GGA-PBEsol predicts that trigonal AlGa<sub>2</sub>PAs<sub>2</sub> (P3m1) has a lattice parameter along the a axis of 3.957 angstrom, a lattice parameter c of 9.694 angstrom, a density of 4.386 g/cm³ and an average nearest-neighbor distance of 2.407 angstrom. rigid-ion Morse (force field) gives 2H delafossite cuprous aluminate (-1.2% (0001) biaxial strain) an elastic strain energy of 3.561 meV atom⁻¹ and a mean in-plane normal stress in the tension-positive convention of -4.949 GPa.